Simulation summary

Crystal & Symmetry & Method & Remark & Formation energy per atom [eV atom⁻¹] \\
\hline
In5GaAs2P2Sb2 & C2 & r2SCAN+rVV10 & - & -0.27 \\
Mo4CuGa & I422 & HSE & doubtful: it includes the strain energy of another functional's geometry & 0.25 \\
Ti2MoCu6 & P6/mmm & PET-MAD-S 1.6 (machine-learned potential) & - & 0.02 \\
Pb2Sn2Se3Te & Cm & DFT-LDA & doubtful: it includes the strain energy of another functional's geometry & -0.40 \\